Computed values

## F-terminated m-ZrO2(-111) (18.0 F nm⁻²), reaction Zr(CO)* + 4 F* → Zr vacancy + ZrF4(CO)(g) at a top Zr atom (originally bonded to 6 F; already out on the surface, 6.4 Å from its lattice site), in a rebuilt form of the surface, 1.33 nm² cell
RPBE//r2SCAN+rVV10 results
remark: not checked against measurements; a state may be metastable; the surface has many rebuilt forms, and lower ones may exist; the surface is metastable, as it has a lower form
desorption energy of the etch product: 0.46 eV